Calculated properties

Crystal	Case	Method	Remark	⁷¹Ga NMR quadrupolar coupling parameter C_Q [MHz]	Quadrupolar asymmetry
low-density amorphous InGaZnO4 (4.75 g/cm³)	Ga atom (neighbours O at 1.83, 1.89 and 1.96 Å; H at 1.57 Å; nearest metal Ga at 3.00 Å; 1.57 Å from the defect) at an O vacancy holding two H (charge +2; as one H on metal and a hydroxyl; the missing O was bonded to 1 Ga and 2 Zn; nearest metals Ga at 1.8 Å, Zn at 2.5 Å, Zn at 2.8 Å, In at 3.1 Å and Ga at 3.7 Å)	LAK on r²SCAN geometries	such values missed their lab check; a learned potential made the glass	32.3	0.69